[r2SCAN meta-GGA] Ni at the Σ9 (114)[1-10] symmetric tilt grain boundary in bcc Mo, 1.19 solute atoms/nm² (remark: this method missed its lab check): energy change on moving the solute from its most stable bulk Mo site to the most stable segregation site (negative if bound) = -1.51 eV